{"compound": "TiSn2PtSe8", "space_group": "P2/m", "method": "PET-OMat-S+D3(BJ) (machine-learned potential)", "remark": "doubtful: it relaxed to a cell whose proportions differ from the given one's by over 8%; without LO-TO splitting", "maximum zone-center phonon frequency (no LO-TO splitting) [cm-1]": 242}